Simulation summary

* rock-salt ZnO(110) surface (Fm-3m), 9.1 Å film: PBEsol+D3 (remark: doubtful: it includes the strain energy of another functional's geometry) γ<sub>surf</sub> 2.24 J/m²
* Sc<sub>5</sub>PtAu<sub>4</sub>(101) surface (P4/mmm), 9.9 Å film: r²SCAN+SOC (remark: doubtful: it includes the strain energy of another functional's geometry) γ<sub>surf</sub> 1.56 J/m²
* Sc<sub>3</sub>PtGa<sub>5</sub>(10-10) surface (P-62m), 17.2 Å film: r²SCAN+SOC (remark: doubtful: it includes the strain energy of another functional's geometry) γ<sub>surf</sub> 1.58 J/m²
* BaSe<sub>2</sub>S(100) surface (P-42<sub>1</sub>m), 7.1 Å film: SevenNet-l3i5 (machine-learned potential) γ<sub>surf</sub> 0.21 J/m²